First-principles data

compound & case & method & remark & Cu 2p3/2 binding energy (referenced to the Fermi level, calibrated to one measured line) [eV] & ΔBE(Cu 2p3/2) vs. the substrate peak [eV] \\
\hline
clean Cu(111) surface & surface Cu atom (bonded to 9 Cu, and to N of the adsorbate; 0.2 Å above the adsorbate-free surface's top heavy atom; one of 2 alike) beside intact adsorbed SiMe2(NMe2)2, coverage 1.14 × 10¹⁴ cm⁻² & RPBE ΔSCF on r2SCAN+rVV10 geometries & its lab check passed, but had no case like this & 932.45 & -0.36 \\